[DFT-PBE] lead zirconium tin oxide (Pb2ZrSnO6) [Fm-3m, cubic]: formation enthalpy = -1.87 eV atom⁻¹
[WC] CaCo2Se4 [Fd-3m]: volume per atom = 20.9 Å³ per atom